DFT results

ruthenium aluminide [Pm3̄m], unsupported 1.04-nm-thick nanosheet with (100) faces, made, 7 atomic planes, both outermost planes Al, [011] transport at 300 K
functional: PBEsol + non-self-consistent spin-orbit coupling on rescaled r2SCAN geometries
remark: not checked against measurements
conductance per unit width in the ballistic limit: 10.3 G₀/nm
ballistic conductance per unit area: 0.766 ×10¹⁵ S/m²
per-area ballistic conductance ratio (G/A)/(G/A)_bulk: 0.573
(σ/τ)/(σ/τ)_bulk at equal constant τ: 0.580

Li–Ru pair (neutral atoms, isolated), ΔE = E_pair − ΣE_atom, lowest electronic state identified
functional: scalar-relativistic r2SCAN
remark: not checked against measurements
interaction potential at an internuclear distance of 1.4 Å: 3.459 eV
interaction potential at an internuclear distance of 1.5 Å: 2.077 eV
interaction potential at an internuclear distance of 1.6 Å: 1.111 eV
interaction potential at an internuclear distance of 1.8 Å: -0.187 eV
interaction potential at an internuclear distance of 2 Å: -1.013 eV